- rhombohedral ordered In0.5Ga1.5O3 (R3, no. 146): DFT-LDA (remark: doubtful: it includes the strain energy of another functional's geometry) energy of mixing from In2O3 and Ga2O3 in the R-3c structure 16.57 meV/atom